First-principles data

crystal, space group, system, theory, result
TaW2, Fd-3m, -, DFT-r2SCAN, DOS within ~0.2 eV of E_F 0.768 states/eV per atom; shear modulus (VRH average) 95.11 GPa; Young's modulus (Voigt–Reuss–Hill average) 255.5 GPa; C11 366.1 GPa; C12 224.8 GPa; C44 116.1 GPa
Li3Ga, "Fm-3m, #225", -, BEEF-vdW, DOS within ~0.2 eV of E_F 0.398 states/eV per atom; Fermi velocity averaged over the Fermi surface 8.079 10⁵ m/s
Ta2HfC, "P63/mmc, #194", 15 GPa, rMS-RPBEl, DOS within ~0.2 eV of E_F 0.841 states/eV per atom
Pt8Cd, I4/mmm, -, DFT-PBEsol, DOS within ~0.2 eV of E_F 1.065 states/eV per atom